Computed values

With r2SCAN+rVV10, we obtain for trigonal Hg₃Te₂Se (P3₁12) a density of 8.84 g/cm3, a ΔE vs. competing phases of 20 meV atom⁻¹ and a cohesive energy of 1.83 eV per atom.
With r2SCAN+rVV10, we obtain for triclinic Cs₆Ni₂O₇ (P1̄) a density of 5.12 g/cm3, a ΔE vs. competing phases of 25 meV atom⁻¹ and a cohesive energy of 3.61 eV per atom.
Calculations on monoclinic BaDyFe₄O₇ (C2) with r2SCAN+U yield a density of 5.90 g/cm3 and a ΔE vs. competing phases of 48 meV atom⁻¹.
When TaIr3 (Pm-3m) is measured, the density is 20.6 g/cm³ (approximate). With r²SCAN, we obtain for L12 TaIr₃ a density of 21.24 g/cm3, a ΔE vs. competing phases of -160 meV atom⁻¹, a cohesive energy of 8.08 eV per atom and a N(E_F) of 0.28 per eV per atom.
Calculations on cubic Na₇LiO₄ (P4̄3m) with r²SCAN yield a density of 2.43 g/cm3, a ΔE vs. competing phases of 44 meV atom⁻¹ and a cohesive energy of 3.10 eV per atom.
With r2SCAN+rVV10, we obtain for rhombohedral BeTi₂N₃ (R3m) a density of 4.50 g/cm3, a cohesive energy of 6.33 eV per atom and a N(E_F) of 0.24 per eV per atom.
With r²SCAN, we obtain for K3TaSe6 (P1) a density of 3.93 g/cm3, a ΔE vs. competing phases of 30 meV atom⁻¹ and a cohesive energy of 3.59 eV per atom.
Calculations on hexagonal GdRh₂Al₃ (P6/mmm) with r²SCAN yield a density of 7.16 g/cm3, a ΔE vs. competing phases of 47 meV atom⁻¹, a cohesive energy of 5.19 eV per atom and a N(E_F) of 0.40 per eV per atom.
Calculations on rhombohedral NaTlCr₂Cl₆ (R3) with r2SCAN+rVV10 yield a density of 3.94 g/cm3, a cohesive energy of 3.41 eV per atom and a N(E_F) of 0.149 per eV per atom.
With PBE, we obtain for tetragonal LiTlS₂ (I4̄2d) a density of 4.68 g/cm3, a ΔE vs. competing phases of 4 meV atom⁻¹ and a cohesive energy of 3.07 eV per atom.
Calculations on monoclinic FePdF₅ (C2/m) with r2SCAN+U yield a density of 3.99 g/cm3 and a ΔE vs. competing phases of 68 meV atom⁻¹.
With r2SCAN+U, we obtain for monoclinic NiMn₂Cl₆ (C2/m) a density of 3.24 g/cm3 and a ΔE vs. competing phases of 30 meV atom⁻¹.
Calculations on cubic Rh₂CuGa (Fm3̄m) with r²SCAN yield a density of 10.77 g/cm3, a cohesive energy of 4.81 eV per atom and a N(E_F) of 0.80 per eV per atom.
With r²SCAN, we obtain for monoclinic CsPb₂O₄ (P2/m) (non-spin-polarized) a density of 6.82 g/cm3, a cohesive energy of 3.64 eV per atom and a N(E_F) of 0.21 per eV per atom.
Calculations on rhombohedral Ni₄Ga₃Al (R3) with r²SCAN yield a density of 8.04 g/cm3, a cohesive energy of 4.30 eV per atom and a N(E_F) of 0.324 per eV per atom.
With r2SCAN+rVV10, we obtain for hexagonal Cs₃AgZn₂As₃ (P6̄2m) a density of 5.19 g/cm3, a ΔE vs. competing phases of 68 meV atom⁻¹, a cohesive energy of 2.47 eV per atom and a N(E_F) of 0.22 per eV per atom.